First-principles data

Ir(111)-(2×2)-O (0.25 ML O in fcc hollows) with 23.6 F per nm² adsorbed, 1.02 nm² cell by r2SCAN+rVV10 (remark: a rebuilt layer, which a real surface needn't reach) => average Bader charge on added F atoms coordinated to 1 Ir -0.49 e, average F–Ir distance for added F with 1 bonded Ir neighbours 1.859 Å
a rearranged form of bare C54-TiSi2(001), after adsorbing 7.7 N per nm², 1.57 nm² cell by r2SCAN+rVV10 (remark: a rebuilt layer, which a real surface needn't reach) => mean Bader partial charge of newly added nitrogen bonded to 2 silicon and 1 titanium -2.15 e, mean N–Ti distance for added N bonded to 2 Si and 1 Ti 1.995 Å, N–Si bond length averaged over added N with 2 Si and 1 Ti neighbours 1.717 Å
initially bare Nb(110), after adsorbing 4.3 F per nm², 0.92 nm² cell by r2SCAN+rVV10 => average Bader charge on added F atoms coordinated to 3 Nb -0.79 e, average F–Nb distance for added F with 3 bonded Nb neighbours 2.240 Å
SrTiO<sub>3</sub>(001) (tetragonal, TiO<sub>2</sub>-terminated), bare before adsorption of 0.8 HF per nm², 1.21 nm² cell by r2SCAN+rVV10 => average Bader charge on added F atoms coordinated to 1 Ti -0.64 e, average F–Ti distance for added F with 1 bonded Ti neighbours 1.776 Å
I-substituted H/4H-SiC(0001) (one H atop each outermost Si, 3.1 H per nm² replaced), 0.98 nm² cell by r2SCAN+rVV10 (remark: on the hexagonally stacked one of this polytype's two terraces) => average Bader charge on added I atoms coordinated to 1 Si -0.56 e, average I–Si distance for added I with 1 bonded Si neighbours 2.482 Å
β-Si<sub>3</sub>N<sub>4</sub>(10-10) bearing 4.5 NH<sub>2</sub> and 4.5 NH per nm², following the adsorption of 4.5 HF per nm², 1.32 nm² cell by r2SCAN+rVV10 => average Bader charge on added H atoms coordinated to 1 N 0.41 e, average H–N distance for added H with 1 bonded N neighbours 1.021 Å
initially bare Ru(10-10), after adsorbing 8.7 I per nm², 0.92 nm² cell by r2SCAN+rVV10 (remark: its electronic state is in doubt; r2SCAN+rVV10's magnetism here may be an artefact) => average Bader charge on added I atoms coordinated to 4 Ru 0.00 e, average I–Ru distance for added I with 4 bonded Ru neighbours 2.720 Å